Calculated properties

Task: estimate the MS-PBEl result for NiCoSe2 (space group R-3m).
Answer: enthalpy of formation -0.02 eV atom⁻¹

Task: estimate the PBEsol result for LiPd₂Au₉ (space group P3̄m1).
Answer: lowest zone-centre optic mode frequency (negative when imaginary) 51.46 cm-1

Task: estimate the SevenNet-0 (machine-learned potential) result for AgNiSb2 (space group P-3m1) (remark: without LO-TO splitting).
Answer: ω_max(Γ) 153 cm-1

Q: What does PBEsol give for Mg₂HgZnSeTe₃ (space group Cm)?
A: The hole effective mass (harmonic mean over directions) is 0.172 m_0, the Hill shear modulus is 14.69 GPa, the Hill-averaged Young's modulus is 39.48 GPa, the highest Γ-point phonon frequency of the simulation cell is 288.5 cm-1, the mixing energy relative to Mg₃ZnSeTe₃ and Hg₃ZnSeTe₃ in the Cm structure is 20.08 meV/atom and the Poisson's ratio νH in the Hill approximation is 0.344.

Task: estimate the r²SCAN0 result for GaAsSSe3 (space group P1).
Answer: calculated VBM–CBM gap 2.96 eV

Task: estimate the r2SCAN result for NiAlP (space group F-43m).
Answer: a 5.425 Å, density 4.853 g cm⁻³ and average nearest-neighbor distance ⟨dNN⟩ 2.349 Å

Q: What does PBEsol give for In₂GaAlSb₄ (space group Cm)?
A: The lowest zone-centre optic mode frequency (negative when imaginary) is 34.75 cm-1.

Q: What does r2SCAN give for Mg₄SnS₄Te (space group R3m) (using the Cd₄SnS₄Te cell parameters)?
A: The lowest zone-centre optic mode frequency (negative when imaginary) is 39.74 cm-1.

Q: What does LDA give for HgCP₂ (space group P2₁/c) (remark: doubtful: it includes the strain energy of another functional's geometry)?
A: The enthalpy of formation is 0.71 eV atom⁻¹.

Q: What does OFR2 give for MnGe4 (space group Im-3m)?
A: The enthalpy of formation is 0.20 eV atom⁻¹.

Q: What does SevenNet-l3i5 (machine-learned potential) give for NbTaV (space group Imma) (shear strain of +4.5% between the [100] and [001] directions)?
A: The elastic strain energy is 2.623 meV/atom and the shearing stress (τ) is 1.101 GPa.

Q: What does optB86b-vdW give for Na₃Li₃TePo₂ (space group Imm2)?
A: The hole effective mass (harmonic mean over directions) is 0.476 m_0.